r2SCAN predicts that L10 NiPd has a d ln M/d ln V of 0.48 and a K of 192 GPa.